DFT results

[HISS] trigonal WAlYO6 (P312): calculated smallest direct gap = 5.549 eV
[HSE06] CdPb3Sn2Te6 (Pm), at 3 GPa: calculated band gap = 0.00 eV